Simulation summary

CaCrOSe (Pmn21, orthorhombic) / hybrid DFT (HSE06) (remark: doubtful: it relaxed to a cell whose proportions differ from the given one's by over 8%) / theoretical band-gap energy 1.33 eV
ordered TlGaS1.5Te0.5 (P3m1, trigonal), pressurized to 0.5 GPa / HISS / theoretical band-gap energy 0.92 eV
CsKAgF5 (Pmmm, orthorhombic) / TASK / theoretical band-gap energy 0.00 eV
Sc3N2 (C2/m) / hybrid DFT (HSE06) / theoretical band-gap energy 0.00 eV
ordered Sc0.5Ga0.25Al0.25N (I-4, tetragonal) / DFT (PBEsol) / theoretical band-gap energy 2.70 eV
Ba2Br5 (Ibam, orthorhombic), ε_biax = -0.75% in the (001) plane / hybrid DFT (HSE06) / theoretical band-gap energy 0.00 eV
ordered Cd0.4Zn0.6Te (I-4m2, tetragonal), using the Mg2Zn3Te5 cell parameters / r²SCAN+D3(BJ) / theoretical band-gap energy 1.56 eV; vs experiment: Cd0.4Zn0.6Te (alloy, zincblende, F-43m): optical gap = 1.7 eV (film, direct, thermally evaporated, annealed at 400 C in Ar, UV-VIS-NIR spectroscopy)
SnZn4S5 (Imm2, orthorhombic) / hybrid DFT (HSE06) / theoretical band-gap energy 1.51 eV